{"compound": "AuCs3Ge4", "space_group": "No. 59", "system": "197Au Mössbauer spectrum", "method": "DFT-r2SCAN", "nuclear quadrupole splitting of Au [mm/s]": -4.93, "electric field gradient Vzz at Au [×10²¹ V/m²]": -46.4, "asymmetry parameter of the electric field gradient at Au": 0.09}
{"compound": "Zn2Au2MgCa", "space_group": "No. 164", "system": "197Au Mössbauer spectrum", "method": "DFT-r2SCAN", "nuclear quadrupole splitting of Au [mm/s]": 2.35, "electric field gradient Vzz at Au [×10²¹ V/m²]": 22.2, "asymmetry parameter of the electric field gradient at Au": 0.00}